DFT results

Q: What does r2SCAN give for chalcopyrite MgGeSb₂?
A: The electron effective mass m* is 0.07 m₀.

Q: What does OFR2 give for LaPtCu₂ (R3m)?
A: The average DOS within approximately ±0.4 eV of the Fermi level is 0.448 states/eV per atom.

Q: What does MACE-MPA-0 (machine-learned potential) give for Hf₄V (C2/m)?
A: The VRH shear modulus G is 36.03 GPa, the isotropic Young's modulus in the Voigt–Reuss–Hill (VRH) scheme is 96.78 GPa, the highest Gamma-point phonon wavenumber of the calculated cell is 139.9 cm^-1, the Poisson's ratio (Hill) is 0.343, the longitudinal wave velocity of the polycrystalline aggregate is 3.499 km/s and the S-wave velocity of the polycrystalline material is 1.710 km/s.

Q: What does PBEsol give for MnCu₂Ag₂ZnAl₂ (P4/mmm) (superlattice with a 2 + 2 repeat)?
A: The total magnetic moment per atom is 0.4 Bohr magnetons per atom.

Q: What does HSE12s give for In8TeSeS2 (Pmm2) (1 + 1 superlattice) (remark: doubtful)?
A: The average DOS within approximately ±0.4 eV of the Fermi level is 0.216 states/eV per atom.

Q: What does r2SCAN+SOC give for MgY₃Al₂ (P4/mmm)?
A: The formation energy is -0.4 eV/atom.

Task: estimate the MS-B86bl result for Ta₂WTi (P4/mmm).
Answer: calculated bandgap energy 0.0 eV

Task: estimate the PBEsol result for alpha-cristobalite GeO₂.
Answer: electron effective mass m* 0.45 m₀

Q: What does r2SCAN give for ZnSe?
A: The longitudinal wave velocity of the polycrystalline aggregate is 4.489 km/s, the S-wave velocity of the polycrystalline material is 2.410 km/s and the elastic Debye temperature θ_D is 283.4 K.
As measured, it has a longitudinal speed of sound of 4.27 km/s (298 K), a transverse speed of sound of 2.46 km/s and a Debye temperature of 275 K (low-temperature limit).

Q: What does LDA give for WNbS₄ (P-6m2) (remark: doubtful: it includes the strain energy of another functional's geometry)?
A: The formation energy is -1.1 eV/atom.

Task: estimate the PBEsol result for Ag₂GeSTe₂ (Cmc2₁).
Answer: formation energy -0.1 eV/atom

Task: estimate the PBEsol result for BaPtGaSnGe (Amm2) (superlattice with a 2 + 2 repeat).
Answer: atomic volume 23 A^3/atom

Q: What does SevenNet-0 (machine-learned potential) give for Sc₄AuCuAgCd (R-3m) (superlattice with a 2 + 2 repeat)?
A: The formation energy is -0.4 eV/atom.

Q: What does PBEsol give for VMo₂ (P-3m1)?
A: The C33 is 380.5 GPa, the C44 is 129.2 GPa, the Poisson's ratio (Hill) is 0.315, the longitudinal wave velocity of the polycrystalline aggregate is 6.582 km/s, the S-wave velocity of the polycrystalline material is 3.421 km/s and the elastic Debye temperature θ_D is 467.5 K.

Task: estimate the PET-OMAD-S (machine-learned potential) result for PtSiGe (P4/nmm) (superlattice with a 1 + 1 repeat).
Answer: VRH shear modulus G 17.01 GPa, isotropic Young's modulus in the Voigt–Reuss–Hill (VRH) scheme 48.90 GPa, Poisson's ratio (Hill) 0.438, longitudinal wave velocity of the polycrystalline aggregate 3.984 km/s, S-wave velocity of the polycrystalline material 1.327 km/s and elastic Debye temperature θ_D 175.0 K

Q: What does G0W0+BSE give for ordered Sc₀.₅In₀.₅N (Cmmm) (superlattice with a 1 + 1 repeat)?
A: The median energy of optical excitations is 5.666 eV.

Task: estimate the HSE06 result for RbScSe₂ (R3m).
Answer: directionally averaged hole effective mass (harmonic mean) 0.473 m₀

Task: estimate the MS-PBEl result for La₂Ir₃NiP₄ (P-4m2) (remark: doubtful: it includes the strain energy of another functional's geometry).
Answer: formation energy -1.0 eV/atom

Task: estimate the rVV10 result for USbAsO₆ (Cm) (superlattice with a 1 + 1 repeat).
Answer: atomic volume 15 A^3/atom

Q: What does LDA give for Rh2AlIn (Fm-3m) (1 + 1 superlattice)?
A: The average DOS within approximately ±0.4 eV of the Fermi level is 0.452 states/eV per atom.

Task: estimate the PBEsol result for W.
Answer: bulk modulus 324 GPa
In the lab, W (Im-3m) shows a bulk modulus of 323.2 GPa (bcc).

Task: estimate the r2SCAN result for Zr2CN (Pmmm) (3 + 3 superlattice).
Answer: elastic Debye temperature θ_D 722.7 K

Q: What does HSE12 give for SrCuP (P-6m2) (remark: doubtful)?
A: The calculated bandgap energy is 0.3 eV.

Task: estimate the PBEsol result for HfAuGa (F-43m).
Answer: directionally averaged hole effective mass (harmonic mean) 0.737 m₀, VRH shear modulus G 56.10 GPa, isotropic Young's modulus in the Voigt–Reuss–Hill (VRH) scheme 148.2 GPa, C11 187.8 GPa, C12 113.0 GPa and C44 73.67 GPa

Task: estimate the PBEsol result for TaZrInGa (P4mm).
Answer: atomic volume 19 A^3/atom

Task: estimate the PBEsol result for ordered Ba₀.₅Sr₀.₅Ag₂Al (C2/m) (superlattice with a 2 + 2 repeat).
Answer: average DOS within approximately ±0.4 eV of the Fermi level 0.556 states/eV per atom

Q: What does r2SCAN give for Pt2CuIn (I4/mmm)?
A: The atomic volume is 15 A^3/atom.

Task: estimate the PBEsol+SOC result for cubic Laves phase TiCo₂.
Answer: average DOS within approximately ±0.4 eV of the Fermi level 1.422 states/eV per atom

Task: estimate the PBEsol result for Fe₂Co₂Ni₃Pd₃ (Pm) (superlattice with a 1 + 1 repeat).
Answer: formation energy 0.0 eV/atom

Task: estimate the PET-OMat-S (machine-learned potential) result for VWC₂ (Imm2).
Answer: bulk modulus 331 GPa

Task: estimate the HSE06+D3(BJ) result for ZrTaSTe3 (P3m1).
Answer: calculated bandgap energy 0.0 eV

Q: What does PET-OMat-S (machine-learned potential) give for ordered Zr₀.₅Ti₀.₅Al₃ (I4mm) (superlattice with a 1 + 1 repeat)?
A: The elastic Debye temperature θ_D is 575.6 K.